First-principles data

hexagonal GaN, complex formed by a substitutional Mg impurity at the Ga site and a substitutional P impurity at the N site, charge 0, spin 1/2, about C3v symmetry, nucleus: Ga with 4 N at 1.93 to 1.98 Å, 4.92 Å from the atom with the most spin, mean of 3 alike by DD-PBE0 on HSE06 geometries → ⁶⁹Ga nuclear quadrupole coupling eQV_zz/h 9.13 MHz, Voronoi spin population of the atom 0.004 electrons